Q: What does ωB97X-D3(BJ) give for the initial complex of Al(CH<sub>3</sub>)<sub>2</sub>Cl with AlI<sub>3</sub> on the gas-phase ligand-exchange pathway to Al(CH<sub>3</sub>)<sub>2</sub>I + AlClI<sub>2</sub> (total electron spin 0)?
A: The Al-Cl internuclear distance for the bond formed in going from reactants to products is 4.38 Å and the Mayer bond index of the Al-Cl bond that the reaction creates is 0.00.

Task: estimate the ωB97X-D3(BJ) result for the post-reaction complex of the ligand exchange MoO<sub>2</sub>Cl<sub>2</sub> + AlI<sub>3</sub> → MoO<sub>2</sub>ClI + AlClI<sub>2</sub> in the gas phase (total electron spin 0).
Answer: Al-Cl internuclear distance for the bond formed in going from reactants to products 2.18 Å and Mayer bond index of the Al-Cl bond that the reaction creates 0.84

Q: What does ωB97X-D3(BJ) give for the reactant complex of the gas-phase ligand exchange AlCl3 + SiH(CH3)3 → AlHCl2 + SiCl(CH3)3 (singlet)?
A: The Al-Cl bond length (bond that breaks during the reaction) is 2.10 Å, the Mayer bond order of the reaction's scissile Al–Cl bond is 1.14, the Si-H bond length (bond that breaks during the reaction) is 1.54 Å, the Mayer bond order of the reaction's scissile Si–H bond is 0.62, the Al-H internuclear distance for the bond formed in going from reactants to products is 1.77 Å and the Mayer bond index of the Al-H bond that the reaction creates is 0.31.

Task: estimate the PBE0-D3(BJ) result for gaseous [AlCl2(OMe)]2.
Answer: Al-Cl bond length (central atom to ligand) 2.091 Å, Al-O bond length (central atom to ligand) 1.816 Å, q<sub>IAO</sub> of the central Al 1.15 e, Bader partial charge on the Al centre 2.48 e and d(M···M), M = central atom 2.745 Å

Q: What does ωB97X-D3(BJ) give for the TS for the homogeneous vapor-phase exchange of ligands that converts AlCl3 and Si2H6 into AlHCl2 and SiH3SiH2Cl (S = 0 pathway)?
A: The bond-breaking Al···Cl distance is 2.21 Å, the Mayer bond order (MBO) of the Al–Cl bond being broken is 0.77, the bond-breaking Si···H distance is 1.77 Å, the Mayer bond order (MBO) of the Si–H bond being broken is 0.40, the Al-H distance (forming bond) is 1.64 Å and the Mayer bond order of the forming Al-H bond is 0.52.

Task: estimate the ωB97X-D3(BJ) result for the post-reaction complex of the ligand exchange TaCl<sub>5</sub> + Al(CH<sub>3</sub>)<sub>3</sub> → Ta(CH<sub>3</sub>)Cl<sub>4</sub> + Al(CH<sub>3</sub>)<sub>2</sub>Cl in the gas phase (total electron spin 0).
Answer: Al-Cl internuclear distance for the bond formed in going from reactants to products 2.29 Å and Mayer bond index of the Al-Cl bond that the reaction creates 0.62

Q: What does ωB97X-D3(BJ) give for gaseous AlCl3(NH3) (name: amminetrichloroaluminium)?
A: The Al(center)–Cl(ligand) distance is 2.108 Å, the d(Al–N) is 1.997 Å, the Cl-Al-Cl bond angle is 116 deg and the Cl–Al–N valence angle is 101 deg.

Task: estimate the ωB97X-V result for an intermediate species in the vapor-phase ligand exchange of WCl<sub>5</sub> with AlH<sub>3</sub> producing WHCl<sub>4</sub> and AlH<sub>2</sub>Cl (doublet, with both the old and the new bonds, off the path).
Answer: Al-Cl internuclear distance for the bond formed in going from reactants to products 2.28 Å and Mayer bond index of the Al-Cl bond that the reaction creates 0.69